DFT results

compound; symmetry; system; method; remark; result
C₂₈H₂₆Ge₂; No. 2; -; GLLB-SC; doubtful; hole effective mass (harmonic mean over directions) 5.232 m_0
copper(I) cyanide; No. 183; +2.4% (112̄0) biaxial strain; BLYP; doubtful: it relaxed to a cell whose proportions differ from the given one's by over 8%; "hole effective mass (harmonic mean over directions) 3.284 m_0; ΔE vs. the undeformed cell 16.55 meV atom⁻¹; mean biaxial stress (tension positive) 5.307 GPa"
Be1 Mg3 S3 Te1; No. 38; -; r2SCAN; -; "hole effective mass (harmonic mean over directions) 0.476 m_0; median optical excitation energy 6.911 eV"
Al4BSb5; I-4m2; -; mTASK; -; hole effective mass (harmonic mean over directions) 0.211 m_0
CsGeO6I; P312; -; r2SCAN; doubtful: two programs disagree under PBEsol; hole effective mass (harmonic mean over directions) 2.779 m_0
Ag4Cd2SiGeSe4Te4; C2; -; PBEsol; doubtful: the gap is so narrow that the bands may be inverted; hole effective mass (harmonic mean over directions) 0.135 m_0
N2 Si1; No. 205; +2.4% (001) biaxial strain; mBJ; doubtful; hole effective mass (harmonic mean over directions) 0.729 m_0
Li1 Lu1 O2; No. 141; -0.75% (110) biaxial strain; PBEsol; -; "hole effective mass (harmonic mean over directions) 0.883 m_0; ΔE vs. the undeformed cell 1.026 meV atom⁻¹; mean biaxial stress (tension positive) -1.595 GPa"
Ge1 S1 Se1; No. 46; using the SiSSe cell parameters; r²SCAN+rVV10; -; hole effective mass (harmonic mean over directions) 1.790 m_0
Al5 Ga2 Sb7; No. 160; +2% biaxial strain in (0001), no Poisson relaxation; PBEsol; doubtful: the gap is so narrow that the bands may be inverted; hole effective mass (harmonic mean over directions) 0.092 m_0
Na1 O6 Sc1 Ti2; No. 146; -; WC; doubtful; hole effective mass (harmonic mean over directions) 2.470 m_0
Ac1 Fe1 H6 Li1; No. 156; -1.5% uniaxial deformation along [0001]; r2SCAN; doubtful; hole effective mass (harmonic mean over directions) 7.247 m_0
La1 Na1 O8 S1 Se1; No. 156; using the LaAgSeSO₈ cell parameters; PBEsol; doubtful; hole effective mass (harmonic mean over directions) 2.413 m_0
Be1 Ga2 Te4; No. 82; +1% (001) biaxial strain; PBEsol; -; "hole effective mass (harmonic mean over directions) 0.229 m_0; ΔE vs. the undeformed cell 0.998 meV atom⁻¹; mean biaxial stress (tension positive) 0.659 GPa"
H2Ca2O3; P-3m1; -1.6% uniaxial strain along [11-20]; HSE06; doubtful; hole effective mass (harmonic mean over directions) 1.522 m_0
CrMn2Br6; C2/m; -; r²SCAN+rVV10; -; "hole effective mass (harmonic mean over directions) 3.432 m_0; max. atomic spin moment ms 4.515 Bohr magnetons"
Na1 O4 Tl1 Zn3; No. 8; -; r2SCAN; doubtful; hole effective mass (harmonic mean over directions) 1.594 m_0
Al1 B2 Ga2 P5; No. 160; -; r2SCAN; -; hole effective mass (harmonic mean over directions) 0.315 m_0
Br2 Cl1 H1 K4; No. 10; -; r²SCAN-L; doubtful; hole effective mass (harmonic mean over directions) 5.437 m_0
Ba1 Ga4 O7; No. 31; -0.5% (001) biaxial strain; r2SCAN; -; "hole effective mass (harmonic mean over directions) 2.538 m_0; ΔE vs. the undeformed cell 0.334 meV atom⁻¹; mean biaxial stress (tension positive) -0.508 GPa"
rubidium tetrathioarsenate; No. 217; -; r2SCAN; -; hole effective mass (harmonic mean over directions) 1.900 m_0
calcium diselenite; No. 15; -; vdW-DF; -; hole effective mass (harmonic mean over directions) 2.969 m_0
ordered Mg₀.₂₅Zn₀.₇₅O; No. 26; -; PBEsol; -; hole effective mass (harmonic mean over directions) 0.736 m_0
Ge1 H6 Sr1; No. 166; -; SCAN; -; hole effective mass (harmonic mean over directions) 0.606 m_0
C₂₆H₁₀F₂N₄S₂; No. 2; at 3 GPa; r²SCAN+D3(BJ); doubtful: the cell isn't fully relaxed; hole effective mass (harmonic mean over directions) 1.281 m_0
ordered Mg₀.₄Cd₀.₄Zn₀.₂S; No. 8; -; LDA; doubtful; hole effective mass (harmonic mean over directions) 0.482 m_0
I2 O1 Se1; No. 59; -; LDA; doubtful; hole effective mass (harmonic mean over directions) 2.057 m_0
B1 Mg2 N3 Zn1; No. 194; -; LDA; -; hole effective mass (harmonic mean over directions) 0.479 m_0
PbZn3S3Te; R3m; -; r2SCAN; -; hole effective mass (harmonic mean over directions) 0.398 m_0
Ba1 Hf1 O8 P2; No. 164; -; SCAN; doubtful; hole effective mass (harmonic mean over directions) 2.734 m_0
C5H8NO3PS; P21/c; at 1.5 GPa; rVV10; doubtful: two programs disagree under rVV10; hole effective mass (harmonic mean over directions) 4.283 m_0
sodium antimonate; No. 63; +1% uniaxial deformation along [010]; PBEsol; doubtful; hole effective mass (harmonic mean over directions) 1.465 m_0